Simulation summary

We ran r²SCAN ΔSCF on an O atom (neighbours Ga at 1.81 Å (which has 4 O), Ga at 1.86 Å (4 O), In at 2.12 Å (6 O); 2.06 Å from the defect) at an O vacancy (charge +2; the missing O was bonded to 1 In and 2 Ga; nearest metals Ga at 2.3 Å, Ga at 2.4 Å, In at 2.6 Å, Zn at 2.8 Å and Ga at 3.1 Å) in amorphous 2:3:1 indium-gallium-zinc oxide (remark: not checked against measurements; a learned potential made the glass; includes a lasting rearrangement of the glass; without the cell's charged background, about 0.2 eV higher per unit of positive charge) and found that its ΔBE(O 1s) relative to the O mean in the defect-free film is 0.57 eV. When Cr on Ga's site in GaAlSb2 (space group P-4m2) (an ordered alloy) is calculated with HSE06 (remark: spin-orbit coupling matters here, and is left out; less sure for a partly filled d or f shell; this method missed its lab check), the (0/1−) acceptor level above the valence band is 0.36 eV and the (0/1−) acceptor level below the conduction band is 0.73 eV. When the sulfur–silicon complex (S<sub>Ge</sub>–Si<sub>Ge</sub>) in diamond-cubic Ge (space group Fd-3m) (at the measured lattice, charge +1, spin 1/2, about Cs symmetry, nucleus: Ge with 4 Ge at 2.44 to 2.45 Å, 6.09 Å from the atom with the most spin) is calculated with DD-PBE0 on HSE06 geometries (remark: the isotropic part lacks core polarization), the ⁷³Ge Fermi contact hyperfine interaction is -12.1 MHz and the anisotropic ⁷³Ge hyperfine coupling constant b (A∥ = a + 2b) is -1.20 MHz. We ran r²SCAN on HSE06 geometries on the lanthanum–tantalum complex (La<sub>Zr</sub>–Ta<sub>Zr</sub>) in monoclinic ZrO<sub>2</sub> (charge -1, spin 1/2, about C1 symmetry, nucleus: O with 1 Zr at 2.02 Å, 1 Ta at 2.03 Å and 1 La at 2.41 Å, 2.03 Å from the atom with the most spin) (remark: in a test radical the isotropic part was over 25% off the all-electron value) and found that its ¹⁷O A<sub>iso</sub> is 2.04 MHz and its ¹⁷O dipolar hyperfine coupling T (A∥ = a<sub>iso</sub> + 2T) is -2.03 MHz.